Calculated properties

| Crystal | Case | Functional | Remark | Single-point removal energy of neutral O with no geometry optimization [eV] |
|---|---|---|---|---|
| chlorinated monoclinic HfO2(-111), with 2.3 terminal Cl and 6.9 bridging Cl per nm² | recoil ejection of O from the surface, kick along the outward normal to the O atom, which has 3 O-Hf bonds to the surface and lies 2.20 Å below the highest atom, 1.31 nm² cell at 0 K | r²SCAN | not checked against measurements | 9.23 |